Simulation summary

Within HISS, C on Si's site near the interface of SiO2 on 4H-SiC(11-20) (0.6 Å into the amorphous SiO2 from interface 2, at a site bonded to 1 C + 3 O) (remark: one site in one model; the same calculation in HSE06 missed its lab check) is found to have a transition level above valence band of 4H-SiC (+2/0) of 0.69 eV.